Calculated properties

Pr3RhTe4 in P32, (10-10) surface | r2SCAN+rVV10 | E<sub>surf</sub>: 0.8 J m⁻²
AgBi<sub>2</sub>O<sub>10</sub>TaTe<sub>2</sub> (1-11) surface in P-1 | r2SCAN | E<sub>surf</sub>: 0.5 J m⁻²
luzonite Ga3AlAs4 in P-43m, (310) surface | r2SCAN (remark: perhaps lowered by a distortion) | E<sub>surf</sub>: 1.0 J m⁻²
GeAs2O5 in Pbcn, (001) surface | r2SCAN (remark: may be polar) | E<sub>surf</sub>: 0.9 J m⁻²
AlN<sub>6</sub>Pa<sub>2</sub>Ta (010) surface in P2<sub>1</sub>/c | r2SCAN | E<sub>surf</sub>: 1.5 J m⁻²
zirconium(IV) nitride (Zr<sub>3</sub>N<sub>4</sub>) in R-3m, (0001) surface plane | PBEsol | E<sub>surf</sub>: 0.6 J m⁻²
CaLaLiO<sub>6</sub>W (101) surface in P-1 | r2SCAN | E<sub>surf</sub>: 0.9 J m⁻²
VOsB4 in Pmma, (010) surface | r2SCAN | E<sub>surf</sub>: 3.3 J m⁻²
PZO (PbZrO<sub>3</sub>) in Pnma, (111) surface plane | r2SCAN | E<sub>surf</sub>: 1.0 J m⁻²
AgPSe (100) surface in Pnma | r2SCAN | E<sub>surf</sub>: 0.2 J m⁻²
Cr<sub>3</sub>Ir<sub>2</sub>KS<sub>8</sub> (20-1) surface in C2/m | r2SCAN | E<sub>surf</sub>: 0.5 J m⁻²
Bi4Ti3O12 in Pc, (41-1) surface | r2SCAN | E<sub>surf</sub>: 0.9 J m⁻²
ArHgXe<sub>34</sub> (20-21) surface in P-6m2 | r2SCAN+rVV10 | E<sub>surf</sub>: 0.1 J m⁻²
C<sub>6</sub>CsNb<sub>9</sub>Se<sub>6</sub> (0001) surface in P-31m | r2SCAN | E<sub>surf</sub>: 0.2 J m⁻²
Ni<sub>5</sub>Te<sub>2</sub>Ti (001) surface in I4/mmm, NM calculation | r2SCAN | E<sub>surf</sub>: 0.1 J m⁻²
Ag3SbTe4 in C2/m, (201) surface | r2SCAN+rVV10 | E<sub>surf</sub>: 0.5 J m⁻²